With r2SCAN+D3(BJ), we obtain for a nanosheet of Hf3Ti2S4Se6 (Cm, no. 8) (1-layer-thick film) a CBM depth below vacuum of 5.43 eV. With WC, we obtain for the (10-10) surface plane of Hf-Zr-Ru compound HfZr2Ru3 (P-3m1, no. 164) (7.9 Å thick film) a computed band gap of 0.00 eV. With r2SCAN, we obtain for Pt2Ni4Al5Ga (I4mm) (close pair) a minimum Ga–Ga separation of 2.812 Å. With OFR2, we obtain for the (10-10) surface plane of scandium palladium aluminum silicide Sc3Pd2Al3Si (P-62m, no. 189) (18.4 Å thick film) a work function Φ of 3.50 eV.